With PBE+D3(BJ), we obtain for VWP2Cl2 (P-6m2) (remark: doubtful: the k-mesh, or the interpolation on it, may be too coarse) a density of electronic states g(E) within roughly 0.2 eV on either side of the Fermi level of 0.699 states/eV per atom. Calculations on melilite-type Sr2MgGe2O7 (+0.5% uniaxial strain along [001]) with rSCAN yield a m_e* of 0.42 m_0. With MACE-MPA-0 (machine-learned potential), we obtain for ordered Si0.5Ge0.5 (C2/c) (at 0.5 GPa) a mean atomic volume of 21.6 Å³/atom. Calculations on the Pt-Ni compound Pt3Ni4 (C2/m) (spins ferromagnetic) with DFT-r2SCAN (remark: doubtful: it includes the strain energy of another functional's geometry) yield a formation energy per atom of -0.06 eV/atom. Calculations on Cu2MgHfSe4 (copper magnesium hafnium selenide) (P-3m1) with DFT-PBE yield a calculated bandgap energy of 0.00 eV. With MACE-MPA-0 (machine-learned potential), we obtain for α-Si3N4 (P31c) (-2.25% biaxial strain in the (0001) plane) an elastic strain energy of 15.88 meV atom⁻¹ and a half-trace of the in-plane stress tensor (compression negative) of -10.69 GPa. With MACE-MPA-0 (machine-learned potential), we obtain for MgZn5O6 (Cm) a G_H of 40.92 GPa and a Hill Young's modulus E_H of 111.0 GPa. Calculations on TiNiAl2 (I4/mmm) with DFT-PBEsol yield a net spin moment of 0.05 μB/atom. Calculations on LaBi3O8 (Cm) (+4.5% biaxial strain in the (100) plane, other dimensions held) with DFT-r2SCAN yield a m_e* of 1.79 m_0. With PET-OMat-S (machine-learned potential), we obtain for Be3CoO4 (beryllium cobalt oxide) (I-42m) a lowest optical phonon frequency at Γ (imaginary shown as negative) of 250.8 1/cm. Calculations on the Co-Ni-Cu compound Co4Ni3Cu (Pmmm) (+3% uniaxial strain along [010]) with r2SCAN+rVV10 yield a density of electronic states g(E) within roughly 0.2 eV on either side of the Fermi level of 0.651 states/eV per atom, a spin polarization around the Fermi energy of -58.60 % and a largest on-site spin moment of 1.966 Bohr magnetons. Calculations on NbW3Se8 (niobium tungsten selenide) (Imm2) (+1% biaxial strain in the (010) plane) with GFN1-xTB (tight binding) yield a density of electronic states g(E) within roughly 0.4 eV on either side of the Fermi level of 0.303 states/eV per atom, an elastic strain energy of 2.080 meV atom⁻¹ and a half-trace of the in-plane stress tensor (compression negative) of 1.698 GPa.